DFT results

SnSi₅ (P3m1), (11-20)-oriented surface, hydrogen-terminated film, 7.9 Å thick / DFT-PBEsol / calculated smallest direct gap 1.083 eV
rock-salt HfC (Fm-3m), (110) surface, 6.6 Å film / DFT-r2SCAN / WF 3.24 eV [lab value: HfC (Fm-3m): work function = 3.3 eV (approximate value)]
PdNiAuAg (Cm) / DFT-PBE / ΔH_f 0.06 eV per atom
ordered Mg₀.₂₅Cd₀.₅Hg₀.₂₅Se (Cm) / PET-MAD-S 1.6 (machine-learned potential) (remark: without LO-TO splitting) / highest phonon wavenumber at q = 0 (without LO–TO splitting) 285 cm^-1
ordered K₀.₈Na₀.₂Cl (R-3m), (11-20)-oriented surface, thickness t = 4.4 Å / WC / electron affinity 0.60 eV
NaSn₂ (C2/m), Pb substitutional on Sn (site 2 of 5), on 1 of 16 sublattice sites / DFT-PBEsol / substitutional energy 0.29 eV
Al2AsSb (P1), neutral Al vacancy (site 5 of 6), 24-atom cell, from the pure elements / MACE-MPA-0 (machine-learned potential) / formation energy 2.23 eV
ordered Ga₀.₅Al₀.₅N (P3m1), (11-20)-oriented surface, thickness t = 7.9 Å / PBE0@PBE / calculated smallest direct gap 3.993 eV
RuCuAl₄ (R-3m), Zn substitutional on Al (10-fold site), 6.25% Zn doping / DFT-PBEsol / average DOS within approximately ±0.4 eV of the Fermi level 0.393 states/eV per atom
thenardite (Na2SO4) (Fddd), (010) surface, 4.9 Å film / DFT-PBEsol / ⟨d_NN⟩ 1.734 Å / extent of the slab's atomic coordinates along the surface normal 4.147 Å / minimum atomic pair distance r_min 1.486 Å
L12 VPt₃, (111)-oriented surface, thickness t = 6.7 Å / PET-OMat-S (machine-learned potential) / surface energy σ 1.63 J m⁻²
Zr₂CN (Pm) / LAK / average DOS within approximately ±0.4 eV of the Fermi level 0.324 states/eV per atom
SrPdAuGe₂ (F222) / DFT-PBEsol / volume 20.2 Å³/atom
ordered InSb₀.₅As₀.₅ (P-4m2) / PET-OMAD-S (machine-learned potential) / Debye temperature from elastic constants 206.1 K
Rb₄PdPtC₄ (C2/m) / DFT-PBE (remark: doubtful) / directionally averaged hole effective mass (harmonic mean) 0.631 m_e
Si₂GeC (P1), neutral C vacancy (site 2 of 3), 36-atom supercell, elemental reference states / MACE-MPA-0 (machine-learned potential) / formation energy 0.54 eV